Compound  Space group  Case  Theory  Remark  Result  experiment
FeZnSn₂O₆  R3  -  DFT (LDA)  -  density of states within about 0.2 eV of the Fermi level 0.514 states/eV per atom; spin polarisation near the Fermi level -95.14 %; largest spin moment on one atom 3.811 μB  -
Ga2ZnGeN4  I-4  -  r2SCAN+D3(BJ)-ATM  -  volume 11 Å³/atom  -
RuIr₅  Cmmm  +3% biaxial strain parallel to (001)  DFT (PBEsol)  -  volume 14 Å³/atom  -
InPbSb  P6₃mc  -  WC  -  bulk modulus 38 GPa  -
cubic spinel germanium nitride  -  -  DFT (r2SCAN)  doubtful  formation energy -0.1 eV/atom  Ge3N4 (phase not stated): formation enthalpy = -65.3 kJ/mol (298 K)
HfPdZn₂  P4/mmm  -  DFT (r2SCAN)  -  density 10.63 g/cm³; mean distance to the nearest neighbour 2.736 Å; lattice constant a 3.869 Å; lattice constant c 4.337 Å; mean distance from the Zn site to its 12 nearest neighbours 2.849 Å  -
Ta₃W₄Ru  Pmm2  -  OFR2  -  density of states within about 0.2 eV of the Fermi level 0.715 states/eV per atom  -
Ba₂Rh  Fm3̄m  -  DFT (PBEsol)  -  lowest optical phonon at the zone centre (negative if imaginary) 77.53 cm⁻¹  -